Crystal, Space group, Functional, Magnetic moment per atom [Bohr magnetons per atom]
Mn2Se3, Immm, DFT-r2SCAN, 1.60